Computed values

* ordered LaP$_{0.8}$Sb$_{0.2}$ (C2/m), (100)-oriented surface, 12.4 Å film: OFR2 electron work function 2.74 eV
* Y$_3$PdAg$_2$ (P4/mmm), (110)-oriented surface, 5.0 Å film: PBEsol electron work function 3.17 eV
* RuNi$_4$Ga$_5$ (P4/mmm), (110)-oriented surface, 8.3 Å film: r²SCAN electron work function 4.82 eV
* SrRh$_2$Bi$_2$ (P2$_1$/m), (010)-oriented surface, 9.5 Å film: PBEsol electron work function 3.87 eV
* LaPtBN (P4/nmm), (100)-oriented surface, 5.7 Å film: PBEsol electron work function 3.18 eV
* PtAu$_4$Ag (Cmc2$_1$), (010)-oriented surface, 14.8 Å film: HISS electron work function 5.01 eV
* MoPt$_3$Pd$_3$ (P6$_3$/m), (0001)-oriented surface, 9.0 Å film: vdW-DF-cx electron work function 5.39 eV
* Zr3CP (Cmcm), (100) surface, 5.2 Å film: BLYP electron work function 2.71 eV
* Pd$_5$AuIn$_6$ (P2/m), (001)-oriented surface, 7.0 Å film: r²SCAN electron work function 4.48 eV
* MgSc4PdCu2 (R-3m), (11-20) surface, 7.0 Å film: r2SCAN+D3(BJ) electron work function 3.67 eV
* EuIrSn$_2$ (Cmcm), (010)-oriented surface, 5.5 Å film: HSE06 electron work function 3.25 eV
* VMo4 (C2/m), (001) surface, 8.0 Å film: HSE06 electron work function 3.99 eV